According to EAM (force field), Cu2Ag in I4/mmm (remark: doubtful: it relaxed to a cell whose proportions differ from the given one's by over 8%) has a cell volume per atom of 13.7 Å^3/atom.

According to r2SCAN, MoTlOCl4 in C2 (+2% [001] uniaxial strain) has a theoretical band gap of 0.68 eV.

According to HSE06+D3, CO2 in P42/mnm (at 0.5 GPa) has a theoretical smallest valence-to-conduction band gap at the same k-point of 8.829 eV.

At the TASK level, CaPb2Te3 in Immm (remark: doubtful) shows an average electron effective mass of 0.18 m₀.

At the HSE06 level, LiFeS2 in I-42d shows a theoretical band gap of 2.54 eV.

At the WC level, ScS4 in P4/mcc shows a cell volume per atom of 19.2 Å^3/atom.

At the MACE-MPA-0 (machine-learned potential) level, Sn3CdS2Se2 in R-3m shows a bulk modulus B of 56 GPa.

At the PBEsol level, AgSn in Cmmm shows a cell volume per atom of 23.2 Å^3/atom.